We ran PBE+U on the (101) facet of tetragonal CuO (space group P42/mmc) (5.1 Å thick film) and found that its E_vac − E_F is 5.26 eV. In experiments on CuO (C2/c), the work function is 5.34 eV (photoelectric threshold of semiconductor, surface possibly not fully clean).
When the (100) facet of tetragonal LaRhGe3 (space group I4mm) (4.4 Å thick film) is calculated with WC, the E_vac − E_F is 4.14 eV.
We ran PBE+D3(BJ) on a two-dimensional structure of Bi2Te3-type In2Te3 (2 ML) and found that its E_vac − E_F is 5.19 eV.
When the (111) facet of purple plague (AuAl2) (space group Fm-3m) (3.5 Å thick film) is calculated with MS2 (remark: doubtful: the k-mesh, or the interpolation on it, may be too coarse), the E_vac − E_F is 4.17 eV.
When a two-dimensional structure of rhombohedral GeBi2Te4 (space group R3m) (2 ML) is calculated with rev-vdW-DF2 (remark: doubtful), the E_vac − E_F is 5.44 eV.
When the (010) facet of monoclinic Ru2SnSeS2 (space group Pc) (12.0 Å thick film) is calculated with PBEsol, the E_vac − E_F is 4.39 eV.
When the (001) facet of MnP-type PdSi (12.2 Å thick film) is calculated with PBEsol, the E_vac − E_F is 4.62 eV.
We ran WC on the (0001) surface of Fe3Sn (space group P63/mmc) (8.5 Å film) and found that its E_vac − E_F is 4.42 eV.
When the (11-20) facet of rhombohedral WMoN (space group R3m) (7.2 Å thick film) is calculated with PBEsol, the E_vac − E_F is 4.29 eV.
We ran PBEsol on the (11-20) facet of hexagonal CoAg (space group P-6m2) (5.3 Å thick film) and found that its E_vac − E_F is 4.41 eV.
We ran r²SCAN on a (001) film of LuS (about 11 Å thick, with Zr for the outermost Lu) and found that its E_vac − E_F is 3.22 eV.
When the (11-20) facet of hexagonal IrPtAu2 (space group P-6m2) (6.9 Å thick film) is calculated with LDA, the E_vac − E_F is 5.39 eV.